First-principles data

- RhSrBaO3 (space group C2/m, monoclinic), (100) facet, 6.5 Å film: MACE-MPA-0 (machine-learned potential) E_surf 0.52 J/m^2
- Ga2AlZn3Hf (space group C2/m, monoclinic): HSE DOS near E_F (about ±0.4 eV) 0.235 states/eV per atom, arithmetic mean of the Voigt and Reuss shear moduli 52.95 GPa, modulus of elasticity (Hill average) 130.8 GPa, maximum phonon frequency at Γ (simulation cell) 324.9 cm⁻¹, ΔH_mix relative to HfZn3Ga3 (R-3m) and HfZn3Al3 (R-3m) -4.434 meV per atom, ν_VRH 0.235
- AlTi2N (space group R3m, rhombohedral), neutral missing titanium atom (site 2 of 2), 28-atom cell, from the pure elements: MS-B86bl (remark: doubtful: it includes the strain energy of another functional's geometry) ΔE_f 3.45 eV
- Sc4AsTe4 (space group C2/m), (010) surface, 6.0 Å film: GGA-PBEsol electron work function 4.17 eV
- K2H2MnOF5 (space group P2_1/m, monoclinic), neutral missing oxygen atom, 44-atom cell, from the pure elements: r²SCAN (remark: not the ground state) ΔE_f 3.36 eV
- ordered Hf0.25Zr0.75N (space group P4/mmm, tetragonal), phosphorus dopant on a nitrogen site (next to 6 Zr), 1 in 16: r²SCAN DOS near E_F (about ±0.4 eV) 0.331 states/eV per atom
- Sc2C (space group P-3m1, trigonal), silver dopant on a scandium site, 1 in 18: GGA-PBEsol DOS near E_F (about ±0.4 eV) 0.737 states/eV per atom
- Ag4Sr4Te3SBr4 (space group I4mm, tetragonal): GGA-PBEsol average electron effective mass 0.20 m_e
- Fe4Pt3Pd2 (space group C2/m), (100) surface, 8.0 Å film: GGA-PBEsol E_surf 2.32 J/m^2
- GaAlO3 (space group Cm): HSE cell length a 15.96 Å, unit cell dimension b 3.068 Å, c 6.129 Å
- L12 Rh3Ta (space group Pm-3m, cubic), cadmium dopant on a tantalum site, 1 in 8: GGA-PBEsol DOS near E_F (about ±0.4 eV) 0.703 states/eV per atom
- Sc2N (space group R-3m, rhombohedral), neutral missing nitrogen atom (site 2 of 2), 24-atom cell: r²SCAN mean radial displacement of the defect's first coordination shell (positive outward) 0.076 Å, largest displacement magnitude among host-lattice atoms 0.076 Å
- AlN (space group P-6m2, hexagonal): evGW0@r2SCAN computed VBM–CBM gap 3.49 eV; vs experiment: AlN (hexagonal, P63mc): band gap = 6.0 eV
- cubic perovskite MoBaO3, selenium dopant on a molybdenum site, 12.5% Se: r2SCAN+SOC DOS near E_F (about ±0.4 eV) 0.366 states/eV per atom
- TcBa3O6 (space group C2/m, monoclinic), (010) facet, 12.0 Å film: BEEF-vdW DOS near E_F (about ±0.2 eV) 0.835 states/eV per atom
- RuMoV2 (space group P4/mmm, tetragonal): r2SCAN+SOC DOS near E_F (about ±0.4 eV) 0.612 states/eV per atom